Computed values

Calculations on AlB2-type ScB2 (space group P6/mmm) with r2SCAN+rVV10//rev-vdW-DF2 (remark: not checked against measurements; counts from a magnetic state of an element, which rev-vdW-DF2 finds nonmagnetic) yield an enthalpy of formation at 298 K (harmonic approximation) of -0.936 eV atom⁻¹. With rev-vdW-DF2, we obtain for tetragonal Zn12Sc (space group I4/mmm) (remark: not checked against measurements) an enthalpy of formation at 298 K (harmonic approximation) of -0.134 eV atom⁻¹. With rev-vdW-DF2, we obtain for PdP2 (space group C2/c) (remark: not checked against measurements; counts from a falsely ferromagnetic state of an element) a harmonic formation enthalpy at 298 K relative to solid Pd and black P of -0.448 eV atom⁻¹. Calculations on gamma1-Al4Cu9 with optB88-vdW//rev-vdW-DF2 yield an enthalpy of formation at 298 K (harmonic approximation) of -0.204 eV atom⁻¹. With RPBE//rev-vdW-DF2, we obtain for hexagonal HfI3 (space group P6_3/mcm) (remark: not checked against measurements; has imaginary modes) a harmonic formation enthalpy at 298 K relative to solid Hf and gaseous I2 at 1 bar of -0.847 eV atom⁻¹. With r2SCAN+rVV10//rev-vdW-DF2, we obtain for A15 AlNb3 (space group Pm-3n) an enthalpy of formation at 298 K (harmonic approximation) of -0.220 eV atom⁻¹. With RPBE//rev-vdW-DF2, we obtain for NiBr2 (space group R-3m) (remark: not checked against measurements; open d shells are described poorly without a U) a harmonic formation enthalpy at 298 K relative to solid Ni and gaseous Br2 at 1 bar of -0.363 eV atom⁻¹. With optB88-vdW//rev-vdW-DF2, we obtain for rock-salt TaC (remark: not checked against measurements) an enthalpy of formation at 298 K (harmonic approximation) of -0.675 eV atom⁻¹.